Computed values

We ran PBEsol on the (11-20) facet of strontium copper selenide SrCu2Se2 in P-3m1, trigonal (4.1 Å thin film) and found that its ionization energy is 3.87 eV.
When Na2CdGeO4(100) in I-4, tetragonal (10.3 Å thin film) is calculated with PBEsol, the ionization energy is 6.12 eV.
We ran LDA on a sheet of Ag2TeCl6 in R-3, rhombohedral (2L) and found that its ionization energy is 7.03 eV.
When a (110) film of KNa2P (about 8 Å thick (on the ordered crystal's own axes)) is calculated with HSE12, the ionization energy is 3.33 eV.
When the (100) surface of RbCaSb in P4/nmm (10.7 Å film) is calculated with LDA, the ionization energy is 2.94 eV.
We ran TASK on the (11-20) facet of potassium rhodium selenide KRhSe2 in R-3m, rhombohedral (7.7 Å thin film) and found that its ionization energy is 3.44 eV.
We ran PBEsol on a (001) film of zinc tungsten oxide ZnWO4 (thickness ≈ 8 Å, indexed as {101} in the underlying tetragonal cell, Se substituted for the outermost O) and found that its ionization energy is 5.71 eV.
When Hg3SSe2(100) in Cmc21, orthorhombic (12.8 Å thin film) is calculated with HSE06, the ionization energy is 5.94 eV.
We ran HSE06 on the (10-11) facet of lithium barium arsenide Li4BaAs2 in R-3m, rhombohedral (11.4 Å thin film) and found that its ionization energy is 3.38 eV.
We ran HISS+SOC on the (001) facet of zirconium oxide ZrO2 in C2/m, monoclinic (13.0 Å thin film) and found that its ionization energy is 9.81 eV.
When the (100) facet of beryllium mercury sulfide BeHgS2 in Pna21, orthorhombic (6.4 Å thin film) is calculated with HSE06, the ionization energy is 6.73 eV.
When the (100) facet of cesium rubidium thallium antimonide CsRbTlSb in Imm2, orthorhombic (9.2 Å thin film) is calculated with PBEsol, the ionization energy is 2.25 eV.
We ran HSE06 on the (100) facet of magnesium beryllium tin arsenide MgBeSn2As4 in I-4, tetragonal (14.4 Å thin film) and found that its ionization energy is 4.94 eV.
We ran HSE06 on a (100) film of KCuO2 (about 9 Å thick) and found that its ionization energy is 4.97 eV.
We ran r2SCAN on a sheet of WSSe in Pmma, orthorhombic (1 monolayer) and found that its ionization energy is 5.57 eV.
We ran r2SCAN on the (001) facet of hafnium nitride Hf3N4 in C2/m, monoclinic (5.4 Å thin film) and found that its ionization energy is 5.11 eV.
We ran HSE06 on a sheet of titanium sulfide TiS2 and found that its ionization energy is 6.30 eV.
We ran HSEsol on Sr3AsSb(100) in Pmmn, orthorhombic (7.1 Å thin film) and found that its ionization energy is 4.10 eV.
We ran LDA on the Zn_Al defect (6-fold site) in a sheet of aluminum sulfide Al2S3 (1 out of 8) (remark: doubtful) and found that its ionization energy is 6.62 eV.
We ran HLE17 on the (001) facet of zirconium tantalum nitride ZrTaN3 in Pnma, orthorhombic (12.0 Å thin film) and found that its ionization energy is 6.15 eV.
When the V_H⁰ defect in a sheet of LaHI2 (64-atom supercell) is calculated with r2SCAN+D3(BJ)-ATM, the ionization energy is 4.40 eV.
We ran HSE06@PBE on rutile HfO2(001) (8.0 Å thin film) and found that its ionization energy is 6.44 eV.
We ran r2SCAN on a (100) film of BeCN2 (roughly 9 angstroms thick, using the ordered phase's crystallographic axes, outermost carbon atoms replaced by germanium) and found that its ionization energy is 4.97 eV.
When the (11-20) facet of rubidium thallium iodide RbTlI2 in R3m, rhombohedral (12.3 Å thin film) is calculated with HISS, the ionization energy is 5.88 eV.